Q: What does vdW-DF2 give for tetragonal Pb2BiTaO6 (space group No. 123)?
A: The density of states within about 0.2 eV of the Fermi level is 0.168 states/eV per atom.

Q: What does DFT-PBE give for tetragonal PbCaTiSnO6 (space group No. 82)?
A: The volume is 12.7 Å³ per atom.

Q: What does RPBE give for FeCo2Pt3Ni2 (space group P4mm)?
A: The volume is 13.3 Å³ per atom.

Q: What does DFT-PBE give for tetragonal LiLa3In4 (space group No. 107)?
A: The density of states at the Fermi level is 0.899 states/eV per atom.

Task: estimate the SevenNet-0 (machine-learned potential) result for orthorhombic FeNiB2 (space group No. 31) (under biaxial strain of +1% in the (001) plane).
Answer: energy relative to the unstrained cell 1.447 meV/atom and mean in-plane stress, positive in tension 2.866 GPa

Q: What does DFT-r2SCAN give for hexagonal YMg3Si2 (space group No. 191) (under 1 GPa)?
A: The density of states within about 0.2 eV of the Fermi level is 0.419 states/eV per atom.

Q: What does PET-OMat-S (machine-learned potential) give for rhombohedral YSc2In2N5 (space group No. 166) (R-3m-ordered, unlike-pair fraction 25%)?
A: The formation energy is -1.01 eV per atom.

Q: What does mBJ give for orthorhombic Hf3SiO8 (space group No. 71) (+0.8% strain applied along the [010] axis)?
A: The calculated smallest direct gap is 4.661 eV.

Task: estimate the DFT (LDA) result for tetragonal CdSnTe2 (space group No. 99).
Answer: volume 29.0 Å³ per atom

Task: estimate the DFT-r2SCAN result for BaYCu2O5 (space group P4/mmm) (-1.5% biaxial strain in the (001) plane) (remark: doubtful).
Answer: energy relative to the unstrained cell 6.733 meV/atom

Q: What does BLYP give for PdAg4Cd2In (space group R-3m)?
A: The formation energy is -0.05 eV per atom.

Task: estimate the PET-OMat-S (machine-learned potential) result for monoclinic WNb2VO8 (space group No. 6) (remark: doubtful: it relaxed to a cell whose proportions differ from the given one's by over 8%).
Answer: lowest optical phonon at the zone centre (negative if imaginary) 38.33 cm⁻¹